Calculated properties

rhombohedral Mg2PtAuSnSb (R3m) was studied in r2SCAN+rVV10, where its net magnetic moment equals 0.00 μB per atom.